RaSi2O5 [#15] by r2SCAN → enthalpy of formation -3.14 eV per atom
HoPt4 [Imma] by r2SCAN → unscreened plasma frequency ωp from the r²SCAN functional 4.32 eV, r2SCAN resistivity of a square wire of width 8 nm at 300 K 20.7 μΩ·cm, phonon-limited resistivity at 77 K from the Ziman formula (r2SCAN) 4.59 μΩ·cm, Drude momentum relaxation time at T = 300 K calculated with r²SCAN 11.8 fs, phonon-limited temperature coefficient of resistivity α (r2SCAN, 300 K) 0.345 % per K, resistivity anisotropy ρ_max/ρ_min (r2SCAN) 3.25